{"formula": "an O vacancy in amorphous In-Ga-Zn oxide (In:Ga:Zn = 2:1:2)", "case": "161-atom sample no. 1", "xc": "DD-PBE0", "remark": "a learned potential made the glass; not checked against measurements", "transition level below conduction band (+2/0, between each charge's most stable site) [eV]": -0.28}
{"formula": "F on O's site in amorphous Ga-Zn oxide (Ga:Zn = 1:1)", "case": "mean over sites", "xc": "DD-PBE0", "remark": "a learned potential made the glass; not checked against measurements; some of its traps are shallow in r2SCAN, and may ionise in a larger cell", "transition level below conduction band (+1/-1) [eV]": 0.29}
{"formula": "O-site vacancy in amorphous quaternary In–Ga–Zn–O, In:Ga:Zn = 4:1:1", "case": "averaged across sites", "xc": "HISS", "remark": "a learned potential made the glass; not checked against measurements; some of its traps are shallow in r2SCAN, and may ionise in a larger cell; leaves out sites that trap nothing; at some sites another trap is over 1 eV lower", "transition level below conduction band (+2/0) [eV]": -0.13}
{"formula": "Cl_O defect in amorphous InGaZnO4 with a low mass density of 5.53 g cm⁻³", "case": "original local environment of the O site: 1 Ga at 1.86 Å, 1 Zn at 1.94 Å, 2 In at 2.32 and 2.40 Å", "xc": "DD-PBE0", "remark": "a learned potential made the glass; not checked against measurements; one site in one model; one of its charges may have a lower form; the ion has left its site, so it's more like an interstitial near a neutral vacancy; includes a lasting rearrangement of the glass; a lower form of another sort isn't counted", "transition level below conduction band (+1/-1) [eV]": 0.19}